{"formula": "hexagonal tripotassium antimonide", "case": "+2% isotropic strain within the (0001) plane", "experiment": "unstrained K3Sb (Na3As type, P63/mmc): a = 6.037, c = 10.717 Å, density 2.35 g/cm³", "xc": "PBEsol", "unit-cell parameter a [Å]": 6.141, "cell length c [Å]": 10.63, "ρ_calc [g/cc]": 2.286, "mean nearest-neighbour (NN) spacing [Å]": 3.525, "shortest Sb–neighbor distance in the first coordination shell [Å]": 3.518, "longest center-to-vertex distance in the Sb coordination polyhedron [Å]": 3.975}
{"formula": "ScGa2AlO6", "sg": "R3, rhombohedral", "case": "-3% isotropic strain within the (0001) plane", "xc": "PBEsol", "unit-cell parameter a [Å]": 4.889, "cell length c [Å]": 13.74, "ρ_calc [g/cc]": 5.385, "mean nearest-neighbour (NN) spacing [Å]": 1.896, "shortest Al–neighbor distance in the first coordination shell [Å]": 1.862, "longest center-to-vertex distance in the Al coordination polyhedron [Å]": 1.971}
{"formula": "Y2HgSe4", "sg": "P3m1, trigonal", "case": "pressurized to 1.5 GPa", "xc": "PBEsol", "unit-cell parameter a [Å]": 4.616, "cell length c [Å]": 12.08, "ρ_calc [g/cc]": 5.171, "mean nearest-neighbour (NN) spacing [Å]": 2.620, "avg. 1NN shell distance (Hg site) [Å]": 2.514}
{"formula": "TaNbW2O8", "sg": "Cmm2, orthorhombic", "case": "+2% isotropic strain within the (010) plane", "xc": "r2SCAN", "unit-cell parameter a [Å]": 7.110, "cell length c [Å]": 5.803}
{"formula": "CdHgSeTe", "sg": "Pmm2, orthorhombic", "xc": "r2SCAN", "unit-cell parameter a [Å]": 4.515, "b lattice parameter [Å]": 4.518, "cell length c [Å]": 6.330, "ρ_calc [g/cc]": 6.682, "mean nearest-neighbour (NN) spacing [Å]": 2.724, "shortest Cd–neighbor distance in the first coordination shell [Å]": 2.682}
{"formula": "Cs2AlGaS4", "sg": "C2, monoclinic", "case": "+1.2% isotropic strain within the (001) plane", "xc": "r2SCAN", "unit-cell parameter a [Å]": 7.610, "b lattice parameter [Å]": 12.52, "cell length c [Å]": 5.830, "ρ_calc [g/cc]": 3.185, "mean nearest-neighbour (NN) spacing [Å]": 2.623, "shortest Al–neighbor distance in the first coordination shell [Å]": 2.258}
{"formula": "tetragonal Nb5Ge3", "case": "-4.5% isotropic strain within the (110) plane", "experiment": "unstrained Nb5Ge3 (W5Si3 type, I4/mcm): density 8.55 g/cm³ (X-ray density); unstrained Nb5Ge3 (α, Mo5Si3 type, I4/mcm): a = 10.148, c = 5.152 Å", "xc": "PBE", "unit-cell parameter a [Å]": 6.678, "cell length c [Å]": 11.52, "ρ_calc [g/cc]": 8.855, "mean nearest-neighbour (NN) spacing [Å]": 2.581, "shortest Ge–neighbor distance in the first coordination shell [Å]": 2.485, "longest center-to-vertex distance in the Ge coordination polyhedron [Å]": 2.879}
{"formula": "CrBr2", "sg": "P42/mnm", "experiment": "CrBr2 (monoclinic, C2/m): density 4.356 g/cm³ (directly observed density)", "xc": "PBE+D3(BJ)", "unit-cell parameter a [Å]": 6.309, "cell length c [Å]": 3.795, "ρ_calc [g/cc]": 4.656, "mean nearest-neighbour (NN) spacing [Å]": 2.571, "shortest interatomic distance involving Cr [Å]": 2.571}